At the HISS level, the Zr-vacancy pair (Zr(Hf)–Vac(O)) in monoclinic HfO₂ (O site in a shell of 4 Hf, mean radius 2.20 Å, charge states -1 and -2 with net moments of 1 μB and 0 μB respectively) (remark: the spin is unsure; this method missed its lab check) shows a (-/2-) thermodynamic transition level above the valence band edge of 6.37 eV and a (-/2-) thermodynamic transition level below the conduction band edge of 0.21 eV.
At the DD-RSH-CAM level, Zn on C's site in 4H-SiC (P63mc) (on the 2b site with 4 Si neighbours at a mean 1.88 Å) shows a (4+/3+) thermodynamic transition level above the valence band edge of 0.55 eV, a (4+/3+) thermodynamic transition level below the conduction band edge of 2.79 eV, a (3+/2+) thermodynamic transition level above the valence band edge of 0.80 eV, a (3+/2+) thermodynamic transition level below the conduction band edge of 2.54 eV, a (2+/+) thermodynamic transition level above the valence band edge of 1.12 eV and a (2+/+) thermodynamic transition level below the conduction band edge of 2.22 eV.